With LDA, we obtain for WMo3Te8 (Imm2) (+1.5% uniaxial strain along [001], other dimensions held) an orientationally averaged effective hole mass (harmonic average) of 1.294 m₀.